Simulation summary

SOGGA gives LiBa2RuO6 (Fm-3m, #225) a lowest Γ-point phonon frequency excluding acoustic modes (imaginary reported as negative) of 113.3 cm^-1.
DFT-r2SCAN predicts that Be4Se3O (P-43m, #215) (+1% uniaxial strain parallel to [110]) has a lowest Γ-point phonon frequency excluding acoustic modes (imaginary reported as negative) of 153.7 cm^-1, a mean high-frequency relative permittivity of 5.478 and a directionally averaged long-wavelength refractive index of 2.341.